Formula	Symmetry	Case	Theory	Remark	Result
rubidium tin bromide	Pm-3m	-0.5% biaxial strain in the (111) plane	PBE	-	frequency of the lowest Γ-point optical mode (negative values denote imaginary frequencies) -29.38 cm-1
MoNi2Sn	Fm-3m	-	MACE-MPA-0 (machine-learned potential)	without LO-TO splitting	ω_max(Γ) 179 cm-1
B2NAs	R3m	-	PBEsol	without LO-TO splitting	ω_max(Γ) 975 cm-1
CoNi3GeSi3	Pm	-	PBEsol	doubtful: the average over energy may be far from the value at the Fermi level itself, and can even change the other way	density of states N(E) averaged over approximately EF ± 0.2 eV 0.280 states/eV per atom
SnSi5C6	P3m1	-3% biaxial strain in the (0001) plane	PET-OMat-S (machine-learned potential)	-	E_strained − E_unstrained 32.21 meV/atom; mean biaxial stress (tension positive) -16.05 GPa
Cd2Bi2S4IBr	Cm	-	optB88-vdW	-	average electron effective mass 0.33 m₀
TiFeTe4	P2/m	-	BLYP	not the ground state	density of states N(E) averaged over approximately EF ± 0.2 eV 0.737 states/eV per atom; near-EF spin polarization -36.31 %; maximum spin magnetic moment on a single atom 0.949 μB
Hf2ZrSiO8	I-4m2	+1.5% biaxial strain in the (001) plane, other dimensions held	PBEsol	doubtful	first-shell O bond distance (max.) 2.084 angstrom
Na2ZnHfO4	C2/m	+3.6% shear strain between [010] and [100]	r2SCAN	-	E_strained − E_unstrained 2.275 meV/atom; stress in shear 1.757 GPa
Sr2RuTaO6	P4/mmm	+1.5% uniaxial strain along [110]	LDA	-	density of states N(E) averaged over approximately EF ± 0.2 eV 0.358 states/eV per atom; near-EF spin polarization -13.20 %; maximum spin magnetic moment on a single atom 0.589 μB
IrO2	-	sheet	MACE-MPA-0 (machine-learned potential)	-	frequency of the lowest Γ-point optical mode (negative values denote imaginary frequencies) 385.7 cm-1
Mn2Pt3Ni3	P4mm	+1% uniaxial strain along [100]	MACE-MPA-0 (machine-learned potential)	-	E_strained − E_unstrained 0.775 meV/atom; longitudinal stress in uniaxial tension (+) or compression (−) 1.857 GPa
HgZnSSe	R3m	-2.4% uniaxial strain along [0001]	PET-OMAD-S (machine-learned potential)	-	E_strained − E_unstrained 3.644 meV/atom; longitudinal stress in uniaxial tension (+) or compression (−) -2.023 GPa
AsTe	Fm-3m	+0.5% biaxial strain in the (001) plane	revTPSS	-	computed band-gap energy 0.00 eV
InNbC2	P3m1	P3m1 order with 25% unlike pairs	PBE	doubtful: it includes the strain energy of another functional's geometry	E_f 0.57 eV/atom
Si2CO2	I-4m2	-	r²SCANh	-	computed band-gap energy 3.98 eV